We ran r²SCAN+rVV10 on neutral antisite Ta on the Sc sublattice in monoclinic TaScO4 (P2/m) (24-site supercell) and found that its calculated largest energy gap near the Fermi level is 3.595 eV and its calculated energy of the lowest unoccupied state relative to the highest occupied state is 0.000 eV.
When a neutral Hg vacancy in CdHg2S3 (Cm) (30-atom cell) is calculated with PBEsol, the calculated largest energy gap near the Fermi level is 0.313 eV and the calculated energy of the lowest unoccupied state relative to the highest occupied state is 0.000 eV.
When the neutral Al vacancy in monoclinic HAlSO5 (C2/c) (32-site supercell) is calculated with r²SCANh, the calculated largest energy gap near the Fermi level is 5.639 eV, the calculated energy of the lowest unoccupied state relative to the highest occupied state is 0.000 eV, the net μ_spin per cell is 3 μ_B and the largest local magnetic moment (spin contribution) is 0.723 μ_B.
We ran HSE06 on pyrite-type PdN2 (remark: doubtful: the k-points may have missed a band edge, or a crossing of bands) and found that its calculated largest energy gap near the Fermi level is 0.731 eV and its calculated energy of the lowest unoccupied state relative to the highest occupied state is 0.731 eV.
When trigonal SnHf4S7Se3 (P3m1) is calculated with DD-PBE0, the calculated largest energy gap near the Fermi level is 1.228 eV and the calculated energy of the lowest unoccupied state relative to the highest occupied state is 1.228 eV.
We ran LAK on Pb2TeO5 (P-1) and found that its calculated largest energy gap near the Fermi level is 2.295 eV and its calculated energy of the lowest unoccupied state relative to the highest occupied state is 2.295 eV.
When rhombohedral ScLu2YO6 (R3) is calculated with r²SCAN+D3(BJ)-ATM, the calculated largest energy gap near the Fermi level is 4.976 eV and the calculated energy of the lowest unoccupied state relative to the highest occupied state is 4.976 eV.
When Si substituting for Ga (site 2 of 7) in InGa7P5As3 (Pm) (1 in 28) is calculated with r2SCAN, the calculated largest energy gap near the Fermi level is 1.170 eV and the calculated energy of the lowest unoccupied state relative to the highest occupied state is 0.000 eV.
We ran r²SCAN+rVV10 on IrPTe (Pbca) and found that its calculated largest energy gap near the Fermi level is 1.064 eV and its calculated energy of the lowest unoccupied state relative to the highest occupied state is 1.064 eV.
When F replacing O (site 2 of 2) in triclinic KH4MnO2Cl3 (P-1) (1 of 8 replaced) is calculated with r²SCAN50, the calculated largest energy gap near the Fermi level is 4.584 eV, the calculated energy of the lowest unoccupied state relative to the highest occupied state is 2.827 eV, the net μ_spin per cell is 19 μ_B and the largest local magnetic moment (spin contribution) is 4.503 μ_B.
When monoclinic Sn2Ge3S2Se3 (Cm) is calculated with HSE06, the calculated largest energy gap near the Fermi level is 0.364 eV and the calculated energy of the lowest unoccupied state relative to the highest occupied state is 0.364 eV.
We ran HSE06 on Se replacing Br (site 2 of 3) in a sheet of AlAuClBr3 (1 of 18 replaced) and found that its calculated largest energy gap near the Fermi level is 2.554 eV, its calculated energy of the lowest unoccupied state relative to the highest occupied state is 1.828 eV, its net μ_spin per cell is 1 μ_B and its largest local magnetic moment (spin contribution) is 0.433 μ_B.
We ran optB88-vdW on S replacing I in tetragonal MgRb2Cl2I2 (I4/mmm) (1 of 10 replaced) and found that its calculated largest energy gap near the Fermi level is 3.204 eV and its calculated energy of the lowest unoccupied state relative to the highest occupied state is 0.000 eV.
When the neutral Te vacancy (next to 2 Cd and 2 Hg) in monoclinic HgCd2SeTe2 (Cm) (36-site supercell) is calculated with GW (G0W0 from r²SCAN), the calculated largest energy gap near the Fermi level is 1.355 eV and the calculated energy of the lowest unoccupied state relative to the highest occupied state is 1.355 eV.
We ran HSE06 on a neutral Th self-interstitial in monoclinic ThCaRb2Se4 (P2/m) (32-site supercell) (remark: doubtful: the moment doesn't fit the electron count, so bands are partly filled on this k-mesh) and found that its calculated largest energy gap near the Fermi level is 2.225 eV, its calculated energy of the lowest unoccupied state relative to the highest occupied state is 0.000 eV, its net μ_spin per cell is 1 μ_B and its largest local magnetic moment (spin contribution) is 0.180 μ_B.
We ran sX-LDA on hexagonal Sr2H3NO6 (P-62m) and found that its calculated largest energy gap near the Fermi level is 4.694 eV and its calculated energy of the lowest unoccupied state relative to the highest occupied state is 4.694 eV.